hexagonal Mg2Rh in P-62m, No. 189, (10-10) surface plane, 12.9-Å-thick slab
functional: rev-vdW-DF2
work function: 3.85 eV

tetragonal La2Pd3AuP4 in P-4m2, No. 115, neutral gold-on-palladium antisite defect (Au_Pd) (4-fold site), simulation box of 40 atoms
functional: HISS
density of states within about 0.4 eV of the Fermi level: 0.244 states/eV per atom

cubic Fr2KAlCl6 in Fm-3m, No. 225, substitutional sodium on the potassium site (Na_K), 1 out of 4
functional: HSE06
calculated widest gap near the Fermi level: 5.853 eV
calculated gap between filled and empty levels: 5.853 eV

trigonal Mg2Ga in P31c, No. 159, substitutional germanium on the gallium site (Ge_Ga) (9-fold site), 1 out of 18
functional: PBEsol
mean distance from the doped site to its 9 nearest neighbours: 2.829 Å
change in volume per atom: 0.002 %

orthorhombic BeZn4Se3Te2 in Imm2, No. 44, substitutional aluminum on the zinc site (Al_Zn) (site 2 of 4), 1 out of 12
functional: MACE-MPA-0 (machine-learned potential)
substitution energy: 0.27 eV

tetragonal TiNb2Ga4 in I4/mmm, No. 139
functional: SOGGA
density of states within about 0.4 eV of the Fermi level: 0.422 states/eV per atom

rhombohedral Ag6InGa8 in R-3, No. 148
functional: r2SCAN+rVV10
remark: doubtful
density of states within about 0.4 eV of the Fermi level: 0.263 states/eV per atom

trigonal RbMgSbBr6 in P312, No. 149
functional: PET-OMat-S (machine-learned potential)
remark: without LO-TO splitting
highest zone-center phonon frequency: 234 cm⁻¹

cubic Co7Al in Fm-3m, No. 225, neutral boron interstitial (B_i), aluminum-rich, 32 atoms/cell
functional: HSE06
remark: doubtful: it includes the strain energy of another functional's geometry
formation energy: 2.24 eV

monoclinic NiAuSn3 in P2_1/c, No. 14, (001) surface plane, 8.4-Å-thick slab
functional: N12
density of states within about 0.2 eV of the Fermi level: 0.370 states/eV per atom

Li2Al2SeTe3 in C2
functional: AM05
hole mass (harmonic mean over directions): 0.476 m_e

rhombohedral AgSCO3F3 in R-3, No. 148, free-standing 2D crystal, 2 layers thick
functional: r2SCAN+D3(BJ)
hole mass (harmonic mean over directions): 1.735 m_e

tetragonal YRh4CuGa2 in P4/mmm, No. 123, neutral rhodium-on-gallium antisite defect (Rh_Ga) (8-fold site), simulation box of 32 atoms
functional: HSE06
density of states within about 0.4 eV of the Fermi level: 0.410 states/eV per atom

monoclinic MnFeTi3O8 in Cm, No. 8
functional: SOGGA
remark: not the ground state
net magnetic moment: 0.69 μB per atom

KCaAs in P4/nmm, (100) surface, 12.7 Å film
functional: r2SCAN+D3(BJ)
electron affinity: 2.27 eV

Na2PdH6 in Fm-3m, (111) surface, 8.3 Å film
functional: HSE06
calculated smallest direct gap: 4.461 eV